Calculated properties

compound & symmetry & system & functional & result \\
\hline
GeO$_8$Ti$_2$Zr(100) slab & Cmm2 & 9.7 Å thin film & LDA & ionization energy 7.7 eV \\
Ni$_2$W(10$\bar{1}$0) slab & P6/mmm & 3.5 Å thin film & AM05 & mean density of states in a window of roughly ±0.2 eV centred on E$_F$ 1.541 states/eV per atom; spin polarization P close to the Fermi level -18.73 %; maximum atom-resolved spin moment 0.548 μB \\